Computed values

ordered Mg0.5Zn0.5O (space group P3m1), +4.5% shear strain between [1-100] and [11-20] by DFT (r2SCAN) => lowest optical phonon frequency at Γ (imaginary shown as negative) 130.7 cm-1
ZrSeTe, 2D slab by DFT-PBEsol => average two-dimensional elastic modulus E_2D 48.61 N/m
W2MoReS8 (space group Imm2) by GFN1-xTB (tight binding) (remark: doubtful: it relaxed to a cell whose proportions differ from the given one's by over 8%) => bulk modulus B 56 GPa
L12 TaIr3 (space group Pm-3m) by DFT-PBE => near-Fermi-level density of states (DOS, window half-width ≈ 0.2 eV) 0.368 states/eV per atom, mean magnitude of the group velocity on the Fermi surface 5.987 10⁵ m/s